First-principles data

Al1 Co1 Mn1 Os1 (space group F-43m, No. 216) | DFT (r2SCAN) | shear modulus G 117 GPa | modulus of elasticity 294 GPa
C2 Ti1 W1 (space group I4₁/amd, No. 141) | DFT (r2SCAN) | shear modulus G 226 GPa | modulus of elasticity 553 GPa
Bi3 La2 Sr2 (space group R-3m, No. 166) | r²SCAN+rVV10 | shear modulus G 16 GPa | modulus of elasticity 38 GPa
ordered Sc₀.₂Al₀.₈N (space group P6₃mc, No. 186) | DFT (r2SCAN) | shear modulus G 117 GPa | modulus of elasticity 293 GPa
Cu3 O12 Ru4 (space group Im-3, No. 204) | r²SCAN+U | shear modulus G 109 GPa | modulus of elasticity 284 GPa
Ag1 Cu2 Se4 Ta1 (space group P-42m, No. 111) | DFT (r2SCAN) | shear modulus G 7 GPa | modulus of elasticity 20 GPa
Ba1 O7 Rb2 Ta2 (space group I4/mmm, No. 139) | DFT (r2SCAN) | shear modulus G 52 GPa | modulus of elasticity 133 GPa
Ge2 O12 S1 Se3 (space group R-3, No. 148) | r²SCAN+rVV10 | shear modulus G 48 GPa | modulus of elasticity 117 GPa
In7 Pd16 Y6 (space group Fm-3m, No. 225) | DFT (r2SCAN) | shear modulus G 37 GPa | modulus of elasticity 100 GPa
Tl2Ga4O9 (space group P3c1) | DFT (r2SCAN) | shear modulus G 75 GPa | modulus of elasticity 197 GPa
LuAcS3 (space group Cmcm) | r²SCAN+rVV10 | shear modulus G 41 GPa | modulus of elasticity 106 GPa
As2 Ca4 Cd2 Se3 (space group P-3m1, No. 164) | r²SCAN+rVV10 | shear modulus G 35 GPa | modulus of elasticity 87 GPa